DFT results

| Formula | Case | Method | Remark | Result |
|---|---|---|---|---|
| amorphous SiO2 with 4.1×10¹⁴ F atoms/cm² | ligand transfer F* + BCl3 → Cl* + BFCl2, which hands Cl to a top Si atom (originally bonded to 3 O and 1 F), 1.45 nm² slab cell | ωB97M-V//r2SCAN+rVV10 | r2SCAN+rVV10 missed its lab check on barriers; one patch of a glass that a learned potential made | barrier height measured from the adsorbed state 1.61 eV; relative energy of the transition state, with the separated reactants as zero 1.11 eV; E_TS − E_products(ads) 1.39 eV; effective activation energy E_a,eff (largest uphill climb from any state to a later one, desorption included) 1.61 eV |
| (2×1) Si(100) with Cl on every dimer atom, one each | etch step (*Si)2SiCl2 + Cl2(g) → (*Si)SiCl3 + *SiCl (Cl2 breaking the Si-Si back bond; once the site has reacted with 1 Cl2), 1.18 nm² slab cell | rev-vdW-DF2//r2SCAN+rVV10 | r2SCAN+rVV10 missed its lab check on barriers; a lower path may exist; includes the strain of a crowded layer | barrier height measured from the adsorbed state 0.57 eV; relative energy of the transition state, with the separated reactants as zero 0.38 eV; backward reaction barrier 2.86 eV; overall barrier (largest rise from any state to a later one) 0.57 eV |